DFT results

| Compound | Space group | System | Method | Remark | Result |
|---|---|---|---|---|---|
| rhombohedral Co3Y2Ge | R-3m | Co_Y^0, 24-atom cell | PBEsol+DMFT | - | largest screened d-shell local moment in the paramagnetic phase 0.963 μ_B; largest equal-time local magnetic moment of any d shell 1.657 μ_B |
| tetragonal FeRuCaSi2 | I-4m2 | Os_Fe, 1 in 5 | DFT-HSE06 | doubtful: it includes the strain energy of another functional's geometry | substitutional energy -1.92 eV |
| Hf2Se3 | P-31c | neutral Hf vacancy (site 2 of 3), 40-atom cell | DFT-PBEsol | - | DOS within ~0.4 eV of EF 0.388 states/eV per atom |
| tetragonal NpSbSe | P4/nmm | Sb_i^0, 24-atom cell | DFT-PBEsol | - | DOS within ~0.4 eV of EF 1.986 states/eV per atom; DOS spin polarization near EF 86.34 %; net μ_spin per cell 29.36 μ_B; largest atomic spin magnetic moment 3.504 μ_B |
| tetragonal ZnTiSc2N | P4/mmm | v_N^0, 30-atom cell | HISS | - | DOS within ~0.4 eV of EF 0.406 states/eV per atom |
| Y2PtNiC | P4/mmm | neutral C vacancy, 30-atom cell | DFT-HSE06 | - | DOS within ~0.4 eV of EF 0.402 states/eV per atom |
| tetragonal TiAg2MgSe4 | I-4 | - | HISS | - | calculated Eg 2.41 eV |
| (001) monoclinic AuKS3 surface | C2/c | 13.8 Å film | DFT-HSE06 | - | mean nearest-neighbour (NN) spacing 2.346 Å; slab thickness between the outermost nuclei 13.51 Å; minimum interatomic distance 2.074 Å |
| RuCo3Si8 | Fmmm | Au substituting for Co (site 2 of 2), 1 in 6 | DFT-HSE06 | doubtful: it includes the strain energy of another functional's geometry | substitutional energy 0.91 eV |
| V2Fe4Ni3Pt3 | I4/mmm | - | SevenNet-0 (machine-learned potential) | - | cell volume per atom 12.6 Å3/atom |
| CsPbInCl6 | P312 | Sn substituting for Pb, 1 in 6 | PBE0 | - | calculated largest gap near EF 4.548 eV; calculated energy gap between occupied and unoccupied states 4.548 eV |
| (010) orthorhombic Pb5S2SeTe2 surface | Imm2 | 9.3 Å film | HSEsol | - | calculated Eg 1.26 eV |
| tetragonal Au4Pt | I4/m | Pt_i^0, 30-atom cell, Pt-rich | OFR2 | doubtful: it includes the strain energy of another functional's geometry | ΔEf 3.02 eV |
| (0001) phenacite-type Ge3N4 surface | - | 7.7 Å film | DFT-HSE06 | - | ionization energy 6.70 eV |
| (100) tetragonal Zn4Cu4Hf surface | I4/mmm | 12.6 Å film | DFT-HSE06 | - | DOS within ~0.2 eV of EF 0.294 states/eV per atom |
| orthorhombic AlGaSe3 | Cmc2_1 | - | SCAN | - | hole eff. mass (directional harmonic avg.) 0.688 m₀ |
| tetragonal Ni4YAs2 | P4_2/mnm | Ni_As^0, 28-atom cell | DFT-r2SCAN | - | average outward displacement of the defect's nearest neighbors 0.008 Å; greatest distance moved by any host atom 0.121 Å |
| Ir2CoNiAl4 | P4/mmm | - | DFT-r2SCAN | - | lattice constant a 4.178 Å; c-axis lattice parameter 5.829 Å |
| orthorhombic CuGd2RbS4 | Cmcm | Lu_Gd, 12.5% Lu | DD-PBE0 | - | calculated largest gap near EF 1.666 eV; calculated energy gap between occupied and unoccupied states 1.666 eV; net μ_spin per cell 49 μ_B; largest atomic spin magnetic moment 6.833 μ_B |
| BaGaAl | P-6m2 | (11-20) surface, 8.9 Å film | r²SCAN+D3(BJ)-ATM | - | work function 3.03 eV |
| tetragonal AuPd14Mn | P4/mmm | Cu_Pd (site 3 of 5), 1 in 28 | DFT-PBEsol | - | lattice constant a 5.487 Å; c-axis lattice parameter 7.750 Å; mean distance between the dopant and its 12 nearest neighbours 2.717 Å; atomic volume change ΔΩ/Ω0 -0.558 % |
| CsMnAs | P4/nmm | Al substituting for Mn, 1 in 8 | DFT (LDA) | - | largest atomic spin magnetic moment 3.376 μ_B |
| (110) cubic AlNiMoTa surface | F-43m | 10.8 Å film | DFT-HSE06 | - | work function 4.46 eV |
| PbI2 | P3m1 | sheet, 1 layer | DFT-HSE06 | doubtful: it includes the strain energy of another functional's geometry | ΔHf -0.82 eV per atom |
| orthorhombic Ru6GeSi5 | Pmmm | v_Si^0 (site 1 of 3), 24-atom cell, from the pure elements | DFT-r2SCAN | - | ΔEf 1.32 eV |
| monoclinic Au3Pd4Ti | C2/m | In_Au (next to 4 Au and 8 Pd), 1 in 12 | MACE-MPA-0 (machine-learned potential) | - | substitutional energy -1.01 eV |
| orthorhombic Au2CoLa5 | Pbam | - | rMS-RPBEl | doubtful: it includes the strain energy of another functional's geometry | ΔHf -0.49 eV per atom |
| monoclinic Zr2BiNaO6 | C2/m | v_O^0 (3-fold site), 30-atom cell | DFT-HSE06 | - | calculated largest gap near EF 2.452 eV; calculated energy gap between occupied and unoccupied states 2.452 eV |
| VWMo2Si8 | Cmm2 | (010) surface, 3.9 Å film | DFT-HSE06 | - | calculated Eg 0.00 eV |
| trigonal SnCsSb | P3m1 | Se_Sb, 1 in 9 | DFT-r2SCAN | doubtful | substitutional energy -0.16 eV |
| tetragonal GaCo2Nb2As | I-42d | - | DFT-r2SCAN | - | calculated Eg 0.93 eV |
| tetragonal La4SbSe3 | I4/mmm | Pb_Sb, 1 in 5 | DFT-r2SCAN | - | DOS within ~0.4 eV of EF 0.544 states/eV per atom |